DFT results

the learned potential PET-OMat (on structures that it relaxed and DFT didn't) predicts that LiFeO2 (I-42d) (ion: Li, by: vacancy) has a Li vacancy migration barrier from a machine-learned potential of 0.83 eV and a Li vacancy migration barrier for 3D diffusion (machine-learning potential) of 0.83 eV.
the learned potential PET-MAD (on structures that it relaxed and DFT didn't) gives Li$_2$ZnO$_2$ (Fdd2) (ion: Li, by: vacancy) a Li vacancy migration barrier from a machine-learned potential of 0.50 eV and a Li vacancy migration barrier for 3D diffusion (machine-learning potential) of 0.58 eV.